At the PET-OMat-S (machine-learned potential) level, Ga substituting for Sn (next to 1 Si and 3 Sn) in Sn2GeSi [R3m] (1 in 14) shows an energy of substitution of -0.34 eV.